Simulation summary

At the PBEsol+D3(BJ) level, a sheet of GaTeSiAs (remark: doubtful) shows an ionization potential of 5.24 eV.
At the r2SCAN-L level, a two-dimensional (2D) nanosheet of AlGaSSe (two layers, parallel, Se over Se) (remark: doubtful) shows an ionization potential of 5.07 eV.
At the MS-B86bl level, a two-dimensional (2D) nanosheet of boron monoselenide (two layers, parallel, Se over B) shows an ionization potential of 5.49 eV.
According to HISS, a sheet of VSe2H (two layers, parallel, Se over Se) has an ionization potential of 6.19 eV.
At the HSE06+D3 level, a two-dimensional (2D) nanosheet of HNbS2 shows an ionization potential of 7.22 eV.
According to HSE06+D3, a two-dimensional (2D) nanosheet of HISeZr (two layers, parallel, Se over Zr) (remark: doubtful) has an ionization potential of 3.26 eV.
At the DFT (r2SCAN) level, a two-dimensional (2D) nanosheet of germanium phosphide (two layers, parallel, P over a deeper P) shows an ionization potential of 5.51 eV.
According to DFT (LDA), a sheet of Te2As2S (two layers, parallel, Te over As) has an ionization potential of 5.05 eV.
At the EV93 level, a two-dimensional (2D) nanosheet of HgSe2Sn (two layers, parallel, Se over Sn) (remark: doubtful) shows an ionization potential of 3.66 eV.
At the r2SCAN+rVV10 level, a two-dimensional (2D) nanosheet of chromium sulfide chloride (two layers, parallel, Cl over Cl) (remark: doubtful) shows an ionization potential of 7.01 eV.
At the r2SCAN+D3(BJ) level, a sheet of LaFI2 (two layers, turned 180°, I over F) shows an ionization potential of 6.77 eV.
At the DFT (LDA) level, a two-dimensional (2D) nanosheet of In2SSe (two layers, turned 180°, S over Se) (remark: doubtful) shows an ionization potential of 5.90 eV.
At the r2SCAN+rVV10 level, a sheet of Po3Bi2 shows an ionization potential of 5.10 eV.
According to rVV10, a two-dimensional (2D) nanosheet of SeTe2 (two layers, turned 180°, Te over Te) (remark: doubtful) has an ionization potential of 5.92 eV.
At the TASK level, a two-dimensional (2D) nanosheet of At2Pb shows an ionization potential of 6.22 eV.
According to rev-vdW-DF2, a sheet of GeSb2Se4 (remark: doubtful) has an ionization potential of 5.81 eV.
At the r2SCAN+D3(BJ) level, a two-dimensional (2D) nanosheet of Bi2Po2S (two layers, parallel, Po over S) shows an ionization potential of 4.97 eV.
According to optB88-vdW, a two-dimensional (2D) nanosheet of SSb2Se2 has an ionization potential of 5.71 eV.
At the HSE12s level, a two-dimensional (2D) nanosheet of H2S2Sr (two layers, turned 180°, H over S) shows an ionization potential of 6.01 eV.
According to r2SCAN+rVV10, a two-dimensional (2D) nanosheet of At2Sn (two layers, turned 180°, At over Sn) has an ionization potential of 5.48 eV.
At the rVV10 level, a two-dimensional (2D) nanosheet of nickel dioxide shows an ionization potential of 8.31 eV.
At the DFT (r2SCAN) level, a sheet of CaMgSbI (two layers, turned 180°, I over I) shows an ionization potential of 5.43 eV.
At the MVS level, a sheet of GaSe (two layers, turned 180°, Se over Se) shows an ionization potential of 6.18 eV.
At the r2SCAN+D4 level, a two-dimensional (2D) nanosheet of lutetium oxybromide (two layers, parallel, Br over Lu) shows an ionization potential of 7.43 eV.